According to GGA-PBEsol, Ga₂InN₃ (P3m1) has a crystallographic density Dx of 6.454 g/cm^3, a mean distance to the closest neighbouring atom of 1.968 angstrom, a cell length a of 3.290 angstrom, a cell parameter along the c axis of 8.130 angstrom and a ⟨d⟩ from the In site to its 4 NNs of 2.109 angstrom.
According to PW91, mercurous molybdate (Hg₂MoO₄) (I4/mmm) (at the lattice parameters of Hg₂CrO₄) has an electronic DOS in a window of about ±0.2 eV centered on the Fermi energy of 0.331 states/eV per atom.